Computed values

r2SCAN+rVV10 gives the reaction B-O + H2 → B-H + H-O of one molecule with one B-O bond in borosilicate glass with four B to 15 Si (modelled as Si30B8O72) (at one 1.36 Å bond picked as typical, with the attacked B bonded to 3 O, and the leaving O to 1 B and 1 Si at an angle of 125° to the bond) (remark: the glass is a bond-switching model; the attacked bond doesn't fully break) a ZPE of the transition state minus that of the free gas and the empty glass of 0.15 eV and a reaction-energy zero-point correction ΔZPE (free gas and pristine glass as reference) of 0.28 eV.
r2SCAN+rVV10 predicts that the etch step (*O)3SiF + HCl(g) → (*O)2SiClF + *OH (HCl breaking the Si-O back bond) on α-cristobalite SiO2(101) with 4.9 NH2 per nm² (in-plane cell area of 1.63 nm²) (remark: the surface is metastable, as it has a lower form) has a change in zero-point energy from the separated reactants to the transition state of 0.12 eV and a zero-point vibrational energy (ZPVE) contribution to the reaction energy from isolated reactants to product of 0.12 eV.